{"compound": "InAlPAs", "space_group": "Pmm2", "method": "r²SCAN", "enthalpy of formation [eV/atom]": -0.5}
{"compound": "Cd4STe3", "space_group": "I-42m", "method": "PBEsol", "enthalpy of formation [eV/atom]": -0.4}
{"compound": "Y3InS6", "space_group": "R3", "method": "WC", "enthalpy of formation [eV/atom]": -1.7}
{"compound": "tetragonal CaY₂Ru", "space_group": "P4/mmm, No. 123", "method": "LAK", "enthalpy of formation [eV/atom]": -0.3}
{"compound": "W2InSi3", "space_group": "P4mm", "method": "LDA", "enthalpy of formation [eV/atom]": -0.1}
{"compound": "hexagonal BaHfAu₂Ga₂", "space_group": "P-6m2, No. 187", "method": "SCAN+rVV10", "enthalpy of formation [eV/atom]": -0.8}
{"compound": "AuScTe2", "space_group": "I-42d", "method": "rSCAN", "remark": "doubtful: it includes the strain energy of another functional's geometry", "enthalpy of formation [eV/atom]": -0.7}
{"compound": "orthorhombic ordered MgS₀.₂Se₀.₈", "space_group": "Immm, No. 71", "method": "PBEsol", "enthalpy of formation [eV/atom]": -1.3}
{"compound": "tetragonal YIrGa₅", "space_group": "P4/mmm, No. 123", "method": "MS2", "enthalpy of formation [eV/atom]": -0.6}
{"compound": "trigonal K₂ZnSnBi₂", "space_group": "P3m1, No. 156", "method": "PET-MAD-S 1.6 (machine-learned potential)", "enthalpy of formation [eV/atom]": -0.3}
{"compound": "rhombohedral Au₃InSnBi", "space_group": "R3, No. 146", "method": "LDA", "remark": "doubtful: it includes the strain energy of another functional's geometry", "enthalpy of formation [eV/atom]": -0.1}
{"compound": "orthorhombic NaAgSe", "space_group": "Cmme, No. 67", "method": "r²SCAN", "remark": "doubtful: it relaxed to a cell whose proportions differ from the given one's by over 8%", "enthalpy of formation [eV/atom]": -0.7}
{"compound": "SrPd", "space_group": "R-3m", "method": "PET-MAD-S 1.6 (machine-learned potential)", "enthalpy of formation [eV/atom]": -0.5}
{"compound": "tetragonal ordered Mg₀.₅Zn₀.₅O", "space_group": "P4/mmm, No. 123", "method": "LDA", "enthalpy of formation [eV/atom]": -2.3}
{"compound": "trigonal TlGa₄AlP₆", "space_group": "P3m1, No. 156", "method": "r2SCAN+SOC", "enthalpy of formation [eV/atom]": -0.4}
{"compound": "cubic ZrWV₂", "space_group": "Fm-3m, No. 225", "method": "MACE-MPA-0 (machine-learned potential)", "enthalpy of formation [eV/atom]": 0.1}